With optB86b-vdW on r2SCAN geometries, we obtain for the In_i defect in cubic TiC (titanium carbide) (Fm-3m) (remark: not checked against measurements; it pushes an atom of C off its site) a dissolution energy of In, referenced to bulk In of 8.92 eV.